With r²SCAN, we obtain for the Li_Sc defect in scandium aluminate perovskite (1 in every 8 substituted) a substitution energy of 8.83 eV.

With r²SCAN, we obtain for the Ti_Ta defect in HfTaC2 [R-3m] (1 in every 7 substituted) a substitution energy of -0.59 eV.

Calculations on the P_B defect in Fe4CoB2Si [Fmmm] (1 in every 8 substituted) with HSE06 (remark: doubtful: it includes the strain energy of another functional's geometry) yield a substitution energy of -0.13 eV.

With r²SCAN, we obtain for the Be_Al defect in copper aluminum telluride (CuAlTe2) [I-42d] (1 in every 8 substituted) (remark: doubtful) a substitution energy of 0.68 eV.

With r²SCAN, we obtain for the Mn_Ti defect in Ti2Mo3Si3 [C2/c] (1 in every 8 substituted) a substitution energy of 1.18 eV.

With r²SCAN, we obtain for the Hf_Y defect in YAlGe [I4/mmm] (1 in every 10 substituted) a substitution energy of 0.97 eV.

Calculations on the Au_Pt defect in Ca2RhPt3 [R-3m] (1 in every 12 substituted) with PET-OMat-S (machine-learned potential) yield a substitution energy of 0.58 eV.

Calculations on the C_B defect in Ba3Pt7B2 [C2/m] (1 in every 6 substituted) with r2SCAN+SOC (remark: doubtful: it includes the strain energy of another functional's geometry) yield a substitution energy of 1.76 eV.